Computed values

Q: What does SCAN+rVV10 give for an In-for-Pd substitution in SrPdP (P213) (1 in 8)?
A: The density of states within about 0.4 eV of the Fermi level is 0.380 states/eV per atom.

Q: What does PET-OMAD-S (machine-learned potential) give for neutral interstitial Te in Ca6LaTe8 (I4/mmm) (30-atom cell, from the pure elements)?
A: The formation energy is 0.70 eV.

Task: estimate the optB88-vdW result for a S-for-Se substitution (site 3 of 7) in Nb2W2Se7Te (P1) (1 in 14) (remark: doubtful: it includes the strain energy of another functional's geometry).
Answer: substitution energy -0.63 eV

Task: estimate the DFT (PBEsol) result for the (110) surface of SnCdSe2 (P4/mmm) (8.7 Å film).
Answer: surface energy 0.31 J/m²

Q: What does HSEsol give for MgPtCuIn (F-43m)?
A: The density of states within about 0.2 eV of the Fermi level is 0.246 states/eV per atom and the mean Fermi velocity is 13.48 10⁵ m/s.

Q: What does optB88-vdW give for RuPdPtO6 (P312)?
A: The volume is 11.7 Å³ per atom.

Task: estimate the r2SCAN meta-GGA result for a neutral H interstitial in BaZn2Ga6 (P4/mmm) (36-atom cell).
Answer: density of states within about 0.4 eV of the Fermi level 0.311 states/eV per atom

Q: What does PET-OMAD-S (machine-learned potential) give for Zn4Sn2SiGeN8 (Pm)?
A: The elastic Debye temperature is 519.5 K.

Task: estimate the SCAN+rVV10 result for a neutral vacant Al site (next to 4 Ag and 8 Al) in Ag3Al5 (P2/m) (32-atom cell, Ag-rich) (remark: doubtful: it includes the strain energy of another functional's geometry).
Answer: formation energy 0.78 eV

Q: What does r2SCAN meta-GGA give for the (001) surface of Ir8Rh2Co (C2/m) (5.8 Å film)?
A: The work function is 4.97 eV.

Q: What does WC give for the (001) surface of Ta3Au2 (I4/mmm) (15.2 Å film) (remark: doubtful: it includes the strain energy of another functional's geometry)?
A: The surface energy is 2.03 J/m².

Q: What does r2SCAN+rVV10 give for Ba5AuAg4 (P4/mmm)?
A: The volume is 32.5 Å³ per atom.

Q: What does MACE-MPA-0 (machine-learned potential) give for the (110) surface of LaY3Ag2 (P4/mmm) (5.1 Å film)?
A: The surface energy is 0.79 J/m².

Q: What does r2SCAN meta-GGA give for a neutral O interstitial in MnWO4 (Cmcm) (36-atom cell, from the pure elements) (remark: not the ground state)?
A: The formation energy is -0.53 eV.

Q: What does r2SCAN meta-GGA give for a neutral vacant Ba site in BaAuZn2Ge (I4mm) (25-atom cell)?
A: The density of states within about 0.4 eV of the Fermi level is 0.362 states/eV per atom.

Task: estimate the rMS-RPBEl result for InAlBP3 (P3m1) (remark: doubtful: it includes the strain energy of another functional's geometry).
Answer: formation energy -0.09 eV per atom